## melt-quenched amorphous Zr51B20Si15P14
DFT-r2SCAN results
remark: a learned potential made the glass; not converged
S(300 K): -3.8 uV/K

## a-W76B24
DFT-r2SCAN results
remark: a learned potential made the glass; not converged
S(300 K): -3.1 uV/K

## amorphous Cu75Zr25
DFT-r2SCAN results
remark: a learned potential made the glass; some cells are partly ordered; not converged
S(300 K): 2.1 uV/K

## amorphous Ta80Si20
DFT-r2SCAN results
remark: a learned potential made the glass; not converged
S(300 K): 0.5 uV/K

## amorphous Zr62W38
DFT-r2SCAN results
remark: a learned potential made the glass; not converged
S(300 K): 4.5 uV/K

## amorphous W30Ni25P25Ta20
DFT-r2SCAN results
remark: a learned potential made the glass; not converged
S(300 K): -1.3 uV/K

## melt-quenched amorphous Zr72Ti18N10
DFT-r2SCAN results
remark: a learned potential made the glass; some cells are partly ordered; not converged
S(300 K): 2.1 uV/K

## a-Ni50B28W22
DFT-r2SCAN results
remark: a learned potential made the glass; not converged
S(300 K): 1.5 uV/K

## a-Mo77Cu23
DFT-r2SCAN results
remark: a learned potential made the glass; some cells are partly ordered; not converged
S(300 K): 2.1 uV/K

## amorphous Ti70Zr22Cu8
DFT-r2SCAN results
remark: a learned potential made the glass; not converged
S(300 K): 3.0 uV/K

## a-Ni50Ta30B20
DFT-r2SCAN results
remark: a learned potential made the glass; not converged
S(300 K): 2.0 uV/K

## amorphous W52B40Hf8
DFT-r2SCAN results
remark: a learned potential made the glass; not converged
S(300 K): -4.3 uV/K

## melt-quenched amorphous Ti55N19Zr14Y12
DFT-r2SCAN results
remark: a learned potential made the glass; some cells are partly ordered; not converged
S(300 K): 1.3 uV/K